EuZnF4 [No. 88] by r2SCAN => average volume per atom 14 Å3/atom
Li2MnGeO4 [No. 31] by r2SCAN => average volume per atom 11 Å3/atom
MnScF6 [No. 15] by r2SCAN+U => average volume per atom 14 Å3/atom
Ba3MnFe2O9 [No. 164] by r2SCAN => average volume per atom 13 Å3/atom